Simulation summary

dimerized Si(100)-(2×1) with one NH2 at the same end of every dimer in the row and one H at the opposite end, etch step (*Si)2(*SiH)Si(NH2) + H2O(g) + H2O(g) → (*Si)(*SiH)Si(NH2)(OH) + *SiH + H2O(g) (H2O breaking the Si-Si back bond, with a second H2O as the proton's relay), lateral cell size: 1.18 nm² by transition-state theory on r2SCAN+rVV10 (remark: this method missed its lab check on barriers) → log10(k/s⁻¹) for barrier crossing from the adsorbed state at 25 °C -16.7, log10(k/s⁻¹) for barrier crossing from the adsorbed state at 250 °C -4.7, log10(k/s⁻¹) for barrier crossing from the adsorbed state at 600 °C 1.6
α-cristobalite SiO2(101) with 4.9 single Si-OH groups per nm², reaction O-GaMe2* + H2O → O-GaMe(OH)* + CH4 (co-reactant's ligand exchange; following O-H* + GaMe3 → O-GaMe2* + CH4; the grafted Ga is bonded to one O and one OH of the surface), 1.63 nm² simulation cell by transition-state theory on r2SCAN+rVV10 (remark: this method missed its lab check on barriers) → log10(k/s⁻¹) from the adsorbed state at 400 °C 3.9
Ge-terminated Si(001)-(2×1), clean apart from the reaction site, with Ge as the top atomic layer, reaction PH2* → PH* + H* (decomposition of an adsorbed fragment; the group's H moves to a surface Ge atom that is two bonds from its site, and its P atom bonds to a surface Ge atom that is two bonds from its site) at the two atoms of one dimer (Ge-PH2 and Ge-H), 2.36 nm² simulation cell by transition-state theory on r2SCAN+rVV10 (remark: this method missed its lab check on barriers; a spin crossing wasn't calculated; a state with two lone dangling bonds may have a lower, spin-polarized form) → log10 k (k in s⁻¹) at 400 °C 4.5, log10 k (k in s⁻¹) at 600 °C 6.4, log10 k (k in s⁻¹) at 800 °C 7.6, log10 k (k in s⁻¹) at 1000 °C 8.4